Simulation summary

We ran DFT-PBE on GeCSi6 [R3] (remark: doubtful: the reference from which the result counts may be unsound) and found that its energy of mixing from GeSi3 and CSi3 in the R-3 structure is 133.6 meV/atom.